Simulation summary

When WPt5 in P4/mmm (pressure: 5 GPa) is calculated with r2SCAN meta-GGA, the change in volume is -1.716 %.

When C8H12O4 in P-1 is calculated with PET-OMAD-S+D3(BJ) (machine-learned potential), the shear modulus (Hill average) is 10.79 GPa, the Young's modulus (Hill average) is 26.78 GPa and the Poisson's ratio (Hill average) is 0.241.

When MoPtSe3Te in Cm (at 1.5 GPa) is calculated with HSE06 hybrid DFT, the density of states within about 0.2 eV of the Fermi level is 0.405 states/eV per atom.

When LaPd4Al3 in C2/m (biaxial ε∥ = +1%, (0001) plane) is calculated with r2SCAN meta-GGA, the volume is 17.9 Å³/atom.